Computed values

## TaRuN2 (P321)
HSEsol+SOC results
calculated band gap: 0.00 eV

## Cd3SnTe4 (I-42m, no. 121)
HSE06 hybrid DFT results
calculated band gap: 1.24 eV

## Cs2CdS2 (Ibam)
MACE-MPA-0 (machine-learned potential) results
cell volume per atom: 36.1 Å³/atom

## CdInBiSe (R3m, no. 160)
r2SCAN meta-GGA results
DOS within ~0.2 eV of E_F: 0.048 states/eV per atom

## BaSr2NiO4 (C2/c), at 7.5 GPa
GGA-PBEsol results
lowest zone-center optical phonon frequency (negative if imaginary): 83.57 1/cm

## AuCu (P213)
r2SCAN+SOC results
DOS within ~0.2 eV of E_F: 0.339 states/eV per atom

## AgGaTe2 (I-42d)
GGA-PBEsol results
remark: without LO-TO splitting
ω_max(Γ): 204 1/cm

## La2AsTe (P4/mmm, no. 123), cell parameters taken from La2AsSe
HISS results
DOS within ~0.2 eV of E_F: 0.265 states/eV per atom
average Fermi velocity: 9.365 10⁵ m/s

## NaAgC2 (P-6m2, no. 187)
DFT-LDA results
highest Γ-point phonon frequency of the simulation cell: 2005 1/cm

## SrB2SiS6 (P1, no. 1)
r2SCAN meta-GGA results
mass per unit volume: 2.934 g/cm³
average nearest-neighbor distance: 2.075 Å
cell length a: 5.722 Å
b: 5.829 Å
c-axis length: 5.939 Å
mean bond length between the Sr site and its 21 nearest neighbours: 3.617 Å

## TiSn2O6 (P-31m, no. 162)
rigid-ion Morse (force field) results
lowest zone-center optical phonon frequency (negative if imaginary): 110.1 1/cm

## Li2AlIrO4 (P2/m, no. 10), (100) in-plane biaxial strain of +1%
GGA-PBEsol results
lowest zone-center optical phonon frequency (negative if imaginary): 129.0 1/cm
direction-averaged optical dielectric constant: 4.573
n_∞ (orientational average): 2.138

## ScCuS2 (R-3m, no. 166)
HSE06 hybrid DFT results
lowest zone-center optical phonon frequency (negative if imaginary): 79.58 1/cm

## Cd2OS (Cm)
r2SCAN meta-GGA results
cell length a: 12.88 Å
b: 3.899 Å
c-axis length: 6.564 Å
mass per unit volume: 5.636 g/cm³
average nearest-neighbor distance: 2.276 Å
∠(a, c) of the conventional cell: 102.6 degrees

## Mn4FeNi3 (Fmm2, no. 42)
r2SCAN meta-GGA results
remark: doubtful: the cell isn't fully relaxed
net spin moment: 0.53 μB per atom

## Ba2AuCu2 (R-3m, no. 166)
DFT-LDA results
remark: doubtful
DOS within ~0.2 eV of E_F: 0.722 states/eV per atom

## CaGaGeH (P3m1, no. 156)
LDA (VWN) results
calculated direct band gap: 0.666 eV

## KHgF (P4/nmm)
PET-MAD-S 1.6 (machine-learned potential) results
formation energy from the elements: -1.88 eV atom⁻¹

## Ti6PtGa (Pm-3, no. 200)
PET-MAD-S 1.6 (machine-learned potential) results
formation energy from the elements: -0.51 eV atom⁻¹

## Cs2HgSnTe4 (I-42m, no. 121)
GGA-PBEsol results
harmonic mean of the directional hole effective masses: 0.478 mₑ
VRH shear modulus G: 7.30 GPa
Young's modulus E in the Hill approximation: 19.04 GPa
elastic modulus C11: 27.41 GPa
elastic modulus C12: 10.38 GPa

## VP2 (C2/m)
HSE06 hybrid DFT results
remark: without LO-TO splitting
ω_max(Γ): 487 1/cm

## Be4Se3O (P-43m, no. 215)
r2SCAN meta-GGA results
cell volume per atom: 14.1 Å³/atom

## Ta2AlB (P6_3/mmc, no. 194)
DFT-LDA results
DOS within ~0.2 eV of E_F: 0.238 states/eV per atom

## YTiCu (P4/nmm)
MACE-MPA-0 (machine-learned potential) results
lowest zone-center optical phonon frequency (negative if imaginary): 98.95 1/cm